{"compound": "WNbS4", "space_group": "P-6m2", "method": "r²SCAN+D3(BJ)", "density [g/cm³]": 6.021, "mean distance to the nearest neighbour [Å]": 2.436, "lattice constant a [Å]": 3.247, "lattice constant c [Å]": 12.24, "mean distance from the Nb site to its 6 nearest neighbours [Å]": 2.451}
{"compound": "Ba2C2I", "space_group": "C2/c", "method": "DFT-r2SCAN", "density of states within about 0.2 eV of the Fermi level [states/eV per atom]": 0.452}
{"compound": "Fe3NiSi4", "space_group": "R3", "system": "at 7.5 GPa", "method": "AM05", "net moment [μB/atom]": 0.24}
{"compound": "ordered Cd0.25Mg0.75Se", "space_group": "Pmm2", "method": "DFT-HSE06", "energy of formation [eV/atom]": -1.25}
{"compound": "RuPtCuAl", "space_group": "F-43m", "method": "rVV10", "lowest optical phonon at the zone centre (negative if imaginary) [cm⁻¹]": 117.5}
{"compound": "C4H4GaI3N2", "space_group": "P-1", "system": "+0.8% biaxial strain in the (001) plane", "method": "rVV10", "remark": "doubtful", "hole mass (harmonic mean over directions) [m_e]": 1.665}
{"compound": "titanium monoselenide", "space_group": "Pnma", "system": "-1.6% uniaxial strain along [001]", "method": "DFT-r2SCAN", "longest distance from Se to its first shell of neighbours [Å]": 2.754, "mean transverse strain [%]": 0.444}
{"compound": "NiO", "space_group": "Fm-3m", "method": "rev-vdW-DF2", "density [g/cm³]": 6.868, "mean distance to the nearest neighbour [Å]": 2.082, "lattice constant a [Å]": 4.165, "mean distance from the Ni site to its 3 nearest neighbours [Å]": 2.082, "experiment": "density 6.898 g/cm³ (bunsenite), a = 4.19 Å (cF8)"}